HSE03 gives a nanosheet of GeSSe a VBM depth below vacuum of 5.97 eV.

optB88-vdW gives a sheet of Al2SeS a VBM depth below vacuum of 6.15 eV.

DFT (PBEsol) predicts that ordered Cd₀.₅Hg₀.₅Te (P3m1) has a min. optical phonon freq. at Γ (imag. as negative) of 21.19 cm-1.

MACE-MPA-0 (machine-learned potential) gives ordered CdS₀.₂₅Se₀.₂₅Te₀.₅ (R3m) a Voigt–Reuss–Hill shear modulus of 12.94 GPa, a Young's modulus (Voigt–Reuss–Hill average) of 34.88 GPa, a C11 of 59.66 GPa, a C12 of 29.12 GPa, a C13 of 24.87 GPa and a C33 of 66.47 GPa.

DFT (PBEsol) predicts that GaO₆Sc₃ (R3) (remark: doubtful) has an orientationally averaged effective hole mass (harmonic average) of 1.369 m_0.

Vashishta (force field) gives 8H-SiC (P63mc) (-0.5% uniaxial strain along [1-100]) an energy difference ΔE with respect to the unstrained lattice of 0.270 meV/atom and a uniaxial normal stress (compression negative) of -1.678 GPa.

DFT (PBEsol) gives ScMn2AlAs (I4mm) (no spin) an average DOS within approximately ±0.4 eV of the Fermi level of 1.441 states/eV per atom and a total energy relative to the ferromagnetically initialized calculation of 309.9 meV per Mn atom.

DFT (PBE) gives Au5Ag3Sn8 (P-3m1) a formation energy of -0.09 eV atom⁻¹.